Calculated properties

Formula; Case; Functional; Remark; Segregation energy from the ninth to the sixth atomic layer, negative if favourable [eV]
strained Si(001)-2x1:H (−1.5% in-plane, negative for compression); neutral Ge atom on Si's site, 2.29 nm² cell; rev-vdW-DF2//r2SCAN+rVV10; r2SCAN+rVV10 missed its lab check; 0.00